Simulation summary

compound & symmetry & case & measured & method & calculated band-gap energy [eV] \\
\hline
B$_{2}$Al$_{3}$N$_{5}$ & Imm2, No. 44 & - & - & MS2 & 3.39 \\
Ti$_{3}$In$_{2}$ & - & (10$\bar{1}$1) surface slab, ~8 Å slab cut parallel to {411} of the cubic parent structure, with Tl occupying the outermost In sites & - & LDA & 0.00 \\
ordered Ta$_{0.25}$Nb$_{0.75}$Fe$_{3}$ & Im$\bar{3}$m, No. 229 & - & - & GGA-PBEsol & 0.00 \\
SrAl & R$\bar{3}$m, No. 166 & (11$\bar{2}$0) surface plane, 6.7 Å thick film & - & HSE & 0.00 \\
Pd$_{2}$Pt$_{2}$Ni$_{4}$SiGe$_{3}$ & Pm, No. 6 & - & - & N12 & 0.00 \\
Rh$_{2}$BiPS$_{2}$ & P2$_{1}$, No. 4 & - & - & HSE & 1.21 \\
FePTe & P2$_{1}$/c, No. 14 & (001) surface plane, 11.0 Å thick film & - & EV93 & 0.00 \\
In$_{4}$Bi & C2/m, No. 12 & (001) surface plane, 5.5 Å thick film & - & HSE & 0.00 \\
IrSbAs & P2$_{1}$/c, No. 14 & (001) surface plane, 11.7 Å thick film & bulk IrSbAs (phase not stated): band gap 0.4 eV (ceramic, thermal gap, approximate, from data up to 800 K, resistivity vs temperature) & GGA-PBEsol & 0.00 \\
GaBiTe$_{2}$ & R$\bar{3}$m, No. 166 & (10$\bar{1}$0) surface plane, 3.8 Å thick film & - & r²SCAN & 0.00 \\
ordered Cs$_{0.4}$Li$_{0.6}$Br & C2/m, No. 12 & - & - & r2SCAN0 & 6.62 \\
La$_{2}$Cu$_{2}$Ga & Immm, No. 71 & (100) surface plane, 4.3 Å thick film & - & HSE & 0.00 \\
Hf$_{2}$ZrC$_{2}$N & P$\bar{3}$m1, No. 164 & (10$\bar{1}$0) surface plane, 11.3 Å thick film & - & HSE & 0.00 \\
InAlBP$_{3}$ & Pmn2$_{1}$, No. 31 & (100) surface plane, 11.1 Å thick film & - & HISS & 1.97 \\
Zr4Se2Te3S3 & Cm & - & - & HSE03 & 0.31 \\
ordered Hf$_{0.5}$Zr$_{0.5}$O$_{2}$ & P4/nbm, No. 125 & - & - & B3PW91 & 5.85 \\
CaSc$_{4}$Pd$_{5}$ & P4/mmm, No. 123 & (110) surface plane, 9.4 Å thick film & - & HSE & 0.00 \\
CdHg$_{2}$Se$_{2}$Te & Cmc2$_{1}$, No. 36 & (100) surface plane, 13.2 Å thick film & - & r²SCAN & 0.98 \\
Bi$_{2}$SSe$_{2}$ & Pnma, No. 62 & (001) surface plane, 17.3 Å thick film & - & MS0 & 1.24 \\
Hg$_{3}$STe$_{2}$ & Cmc2$_{1}$, No. 36 & (100) surface plane, 20.0 Å thick film & - & HSE03 & 0.64 \\
Sr$_{4}$Ag & I4/m, No. 87 & (101) surface plane, 11.2 Å thick film & - & HSE12s & 0.00 \\
MgGa$_{2}$Te$_{4}$ & I$\bar{4}$2m, No. 121 & (101) surface plane, 10.7 Å thick film & - & HISS & 2.15 \\
CaCuPtGe$_{2}$ & I$\bar{4}$m2, No. 119 & (100) surface plane, 6.3 Å thick film & - & HSE12+SOC & 0.00 \\
Mg$_{2}$SnSiAs$_{4}$ & I$\bar{4}$, No. 82 & - & - & GGA-PBEsol & 1.04 \\
CaYAuSn & F$\bar{4}$3m, No. 216 & (110) surface plane, 5.2 Å thick film & - & HISS+SOC & 0.53 \\
TiRu$_{2}$Ge & - & (110) surface slab, ≈8-Å-thick layer & - & optB86b-vdW & 0.00 \\
VNiGe & P2$_{1}$/m, No. 11 & (100) surface plane, 10.9 Å thick film & - & r²SCAN & 0.00 \\
SrCa3Ag8Al8 & I4mm & - & - & HISS & 0.00 \\
Fr$_{2}$ScAgCl$_{6}$ & Fm$\bar{3}$m, No. 225 & - & - & r2SCAN+SOC & 3.79 \\
Mg4Zr5 & I4/mmm & (100) surface, 14.1 Å film & - & LDA & 0.00 \\
Pt$_{2}$Cu$_{13}$ & P$\bar{1}$, No. 2 & (001) surface plane, 10.9 Å thick film & - & HSE & 0.00 \\
Ta$_{3}$VN$_{4}$ & P$\bar{6}$m2, No. 187 & - & - & PBEsol+DMFT & 0.00 \\